Simulation summary

crystal & symmetry & system & experimental value & theory & remark & E_vac − E_CBM [eV] \\
\hline
La3Ga5HfO14(10-10) & No. 150 & outermost layer Ga, subsurface O, from the bulk band edges & - & HSE06 & - & 3.1 \\
CuAlSeS(110) & No. 9 & outermost layer Cu, subsurface Se and Cu, from the bulk band edges & - & r²SCAN & - & 3.3 \\
C5H6N3NaO7(101) & No. 11 & outermost layer Na, subsurface H2N, from the bulk band edges & - & HSE06 & - & 3.9 \\
Ba6PtRu2O12Cl2(01-11) & No. 164 & outermost layer O, subsurface Ba and BaO2Cl, from the bulk band edges & - & HSE06 & - & 2.0 \\
TlFe2S2(150) & No. 63 & outermost layer S, subsurface TlFe2, from the bulk band edges & - & r²SCAN & - & 3.9 \\
Ba2OTe(101) & No. 129 & outermost layer Te, subsurface Ba, from the bulk band edges & - & HSE06 & - & 2.6 \\
stannite CZGS(001) & No. 121 & outermost layer half a plane of Cu, subsurface 2 S, from the bulk band edges & - & HSE06 & - & 3.7 \\
AgSbTeO6 & P-31c & (10-12) surface, ending in 2 O over 2 O and SbTe, from the bulk band edges & - & r²SCAN & - & 6.1 \\
Nd3BeCrS7(10-10) & No. 173 & outermost layer Nd, subsurface S, S and BeS, from the bulk band edges & - & HSE06 & 4f levels left out & 0.9 \\
Mg3Hf2ZrN6(131) & No. 12 & outermost layer Mg3Hf2ZrN6, subsurface Mg3Hf2ZrN6, from the bulk band edges & - & HSE06 & - & 2.6 \\
Rb2UO2Cl4·2H2O(001) & No. 2 & outermost layer OH, subsurface ClH, from the bulk band edges & - & HSE06 & - & 4.2 \\
Cs3Cr2Cl9(0001) & No. 194 & outermost layer Cs, subsurface 3 Cl, from the bulk band edges & - & r²SCAN+U+rVV10 & - & 3.9 \\
delafossite copper(I) ferrite(01-12) & No. 166 & outermost layer O, subsurface CuFe, from the bulk band edges & - & HSE06 & - & 4.0 \\
Ag3SbO4(110) & No. 91 & outermost layer AgO, subsurface SbO2, from the bulk band edges & - & HSE06 & - & 5.2 \\
SrTaF7(001) & No. 11 & outermost layer half a plane of F, subsurface half a plane of F and TaF2, from the bulk band edges & - & HSE06 & - & 3.5 \\
Ba2InSbO6 & Fm-3m & (100) surface, ending in InSbO4 over O, from the bulk band edges & - & r²SCAN & - & 4.4 \\
BiB2O4F & P32 & (0001) surface, ending in O over 2 O, from the bulk band edges & - & r²SCAN & - & 1.7 \\
CsCl-type CsI & Pm-3m & (110) surface, ending in CsI over CsI, from the bulk band edges & CsI (Pm-3m): electron affinity = 0.1 eV & r²SCAN+rVV10 & - & 0.9 \\
Sr2(O2)F2(110) & No. 12 & outermost layer SrF, subsurface O, from the bulk band edges & - & r²SCAN & - & 2.0 \\
Y2Co(SO4)2(TeO3)2 & P-1 & (010) surface, ending in O over O and OTe, from the bulk band edges & - & HSE06 & - & 2.7 \\
LiMnPO4 & Cmcm & (010) surface, ending in half a plane of O over Li, from the bulk band edges & - & r²SCAN+U & - & 2.8 \\
Mn2GeS4(121) & No. 62 & outermost layer S, subsurface 2 S, from the bulk band edges & - & r²SCAN & - & 4.5 \\
KAu(SO4)2(110) & No. 15 & outermost layer K, subsurface 2 O, from the bulk band edges & - & HSE06 & - & 4.7 \\
Ca4V2O9(10-10) & No. 165 & outermost layer 2 Ca, subsurface O, from the bulk band edges & - & HSE06 & - & 0.8 \\
YMoB4(010) & No. 55 & outermost layer B, subsurface B and Y, from the bulk band edges & - & HSE06 & - & 4.1 \\
La11Y5O24(011) & No. 5 & outermost layer 3 O, subsurface 3 O and O, from the bulk band edges & - & HSE06 & - & 1.4 \\
Ca2Zr7O16(11-23) & No. 148 & outermost layer 5 O, subsurface 3 O, from the bulk band edges & - & HSE06 & - & 2.1 \\
ordered In0.75Al0.25Sb(110) & No. 215 & outermost layer InAlSb2, subsurface In2Sb2, from the bulk band edges & - & HSE06 & - & 4.1 \\
CaFe2Sb2(PO4)6 & R-3 & (10-14) surface, ending in half a plane of O over 2 O and FeSb, from the bulk band edges & - & HSE06 & - & 4.4 \\
C6H16Ag2Cl4N2 & P21/c & (100) surface, ending in Ag over Cl, from the bulk band edges & - & HSE06 & - & 2.9 \\
BiMoO4F & C2/m & (001) surface, ending in Bi over O2F, from the bulk band edges & - & HSE06 & - & 2.9 \\
Cd3Tl2Sb3(20-1) & No. 12 & outermost layer Tl, subsurface Cd, from the bulk band edges & - & HSE06 & - & 3.8 \\